Calculated properties

Compound	Case	Method	Remark	Quadrupole coupling C_Q of ¹⁷O [MHz]	Field-gradient asymmetry η
glassy InGaZnO4	O atom (bonded to 1 In, 1 Ga and 1 Zn; to 1 In, 1 Ga and 2 Zn without the defect; 2.56 Å from the defect) at interstitial H (charge -1; as a hydroxyl; nearest metals Zn at 2.4 Å, Zn at 2.5 Å, In at 2.6 Å, Zn at 3.0 Å and Ga at 3.4 Å)	DFT (r2SCAN)	such values missed their lab check; a learned potential made the glass; metals trap two of the electrons, and in HSE06 such forms are almost never as stable as charge +1	5.40	0.25